According to r²SCAN+rVV10 with HSE06 band edges, GaAs(100) (F-43m) covered by MgBe2N2(10-11) (P-3m1) has a VBM of MgBe2N2 relative to GaAs of -1.18 eV and a CBM of MgBe2N2 relative to GaAs of 2.94 eV.

According to r²SCAN+rVV10 with HSE06 band edges, C2/c GdNbO4(110) on Pbcn AlTaO4(010) (remark: 4f levels left out) has a VBM of GdNbO4 relative to AlTaO4 of -0.410 eV and a CBM of GdNbO4 relative to AlTaO4 of -0.206 eV.

At the r²SCAN+rVV10 with HSE06 band edges level, MnTiO3(10-14) (R-3) covered by CdSe(110) (F-43m) shows a VBM of CdSe relative to MnTiO3 of 0.513 eV and a CBM of CdSe relative to MnTiO3 of -1.45 eV.

At the r²SCAN+rVV10 with HSE06 band edges level, Pnma Sn2S3(001) on P42/nmc ZrO2(001) shows a VBM of Sn2S3 relative to ZrO2 of 3.17 eV and a CBM of Sn2S3 relative to ZrO2 of -1.30 eV.

According to r²SCAN+rVV10 with HSE06 band edges, CdSe(0001)A (P63mc) covered by TiS2(0001) (P-3m1) has a VBM of TiS2 relative to CdSe of -0.0303 eV and a CBM of TiS2 relative to CdSe of -0.873 eV.

At the r²SCAN+rVV10 with HSE06 band edges level, InOF(101) (Fddd) covered by Li3NbO4(110) (I-43m) shows a VBM of Li3NbO4 relative to InOF of 1.07 eV and a CBM of Li3NbO4 relative to InOF of 3.41 eV.

At the r²SCAN+rVV10 with HSE06 band edges level, SrTiO3(110) (Pm-3m) covered by CuGaS2(101) (I-42d) shows a VBM of CuGaS2 relative to SrTiO3 of 1.90 eV and a CBM of CuGaS2 relative to SrTiO3 of 0.749 eV.

According to r²SCAN+rVV10 with HSE06 band edges, Fm-3m KBr(110) on F-43m InP(110) has a VBM of KBr relative to InP of -2.20 eV and a CBM of KBr relative to InP of 1.94 eV.

According to r²SCAN+rVV10 with HSE06 band edges, Ge(111) (Fd-3m) covered by GeS(001) (Pnma) has a VBM of GeS relative to Ge of -1.03 eV and a CBM of GeS relative to Ge of -0.0167 eV.

At the r²SCAN+rVV10 with HSE06 band edges level, CaCN2(01-12) (R-3m) covered by PbTe(110) (Fm-3m) shows a VBM of PbTe relative to CaCN2 of 1.22 eV and a CBM of PbTe relative to CaCN2 of -3.25 eV.

According to r²SCAN+rVV10 with HSE06 band edges, Ca3Ti2O7(100) (Cmc21) covered by InGa3N4(010) (Cm) [wurtzite (11-20)], coincidence cell 2 has a VBM of InGa3N4 relative to Ca3Ti2O7 of 2.44 eV and a CBM of InGa3N4 relative to Ca3Ti2O7 of 0.592 eV.

According to r²SCAN+rVV10 with HSE06 band edges, LiAlGe(100) (F-43m) covered by SrS(100) (Fm-3m) has a VBM of SrS relative to LiAlGe of -3.26 eV and a CBM of SrS relative to LiAlGe of -0.170 eV.

According to r²SCAN+rVV10 with HSE06 band edges, ZrSiO4(110) (I41/amd) covered by SiO2(101) (I-42d) has a VBM of SiO2 relative to ZrSiO4 of -0.128 eV and a CBM of SiO2 relative to ZrSiO4 of 1.21 eV.

According to r²SCAN+rVV10 with HSE06 band edges, I4/mmm Ba2ZnN2(001) on Pm-3m BaSnO3(100), fit 2 has a VBM of Ba2ZnN2 relative to BaSnO3 of 2.39 eV and a CBM of Ba2ZnN2 relative to BaSnO3 of 0.988 eV.

According to r²SCAN+rVV10 with HSE06 band edges, SrTiO3(110) (Pm-3m) covered by BaMg2P2(0001) (P-3m1) has a VBM of BaMg2P2 relative to SrTiO3 of 2.76 eV and a CBM of BaMg2P2 relative to SrTiO3 of 1.18 eV.

According to r²SCAN+rVV10 with HSE06 band edges, P-3m1 Sm2O2S(01-11) on R-3m RbLaO2(10-14) (remark: 4f levels left out) has a VBM of Sm2O2S relative to RbLaO2 of 0.439 eV and a CBM of Sm2O2S relative to RbLaO2 of -0.374 eV.

At the r²SCAN+rVV10 with HSE06 band edges level, Bi2In4S9(001) (P21/m) covered by InGaSb2(100) (P-4m2) [zincblende (110)] shows a VBM of InGaSb2 relative to Bi2In4S9 of 1.36 eV and a CBM of InGaSb2 relative to Bi2In4S9 of -0.828 eV.

At the r²SCAN+rVV10 with HSE06 band edges level, Ag3AsS3(11-20) (R3c) covered by MgO(100) (Fm-3m) shows a VBM of MgO relative to Ag3AsS3 of -2.06 eV and a CBM of MgO relative to Ag3AsS3 of 2.86 eV.

At the r²SCAN+rVV10 with HSE06 band edges level, CuInS2(101) (I-42d) covered by CsICl2(11-20) (R-3m), coincidence cell 2 shows a VBM of CsICl2 relative to CuInS2 of -1.83 eV and a CBM of CsICl2 relative to CuInS2 of 0.186 eV.

At the r²SCAN+rVV10 with HSE06 band edges level, Ba2HfS4(001) (I4/mmm) covered by InF3(10-14) (R-3c) shows a VBM of InF3 relative to Ba2HfS4 of -4.27 eV and a CBM of InF3 relative to Ba2HfS4 of 0.544 eV.

According to r²SCAN+rVV10 with HSE06 band edges, Cu2CdSiTe4(001) (I-42m) covered by ZnTe(100) (F-43m) has a VBM of ZnTe relative to Cu2CdSiTe4 of 0.335 eV and a CBM of ZnTe relative to Cu2CdSiTe4 of 1.23 eV.

At the r²SCAN+rVV10 with HSE06 band edges level, AgGaSe2(101) (I-42d) covered by MnO2(110) (P42/mnm) shows a VBM of MnO2 relative to AgGaSe2 of -1.22 eV and a CBM of MnO2 relative to AgGaSe2 of -0.834 eV.

According to r²SCAN+rVV10 with HSE06 band edges, ZnIn2Se4(001) (I-4) covered by NaInSe2(10-14) (R-3m), coincidence cell 2 has a VBM of NaInSe2 relative to ZnIn2Se4 of -0.505 eV and a CBM of NaInSe2 relative to ZnIn2Se4 of -0.539 eV.

At the r²SCAN+rVV10 with HSE06 band edges level, CuInS2(110) (I-42d) covered by ThNiSn(110) (F-43m) shows a VBM of ThNiSn relative to CuInS2 of 1.08 eV and a CBM of ThNiSn relative to CuInS2 of 0.126 eV.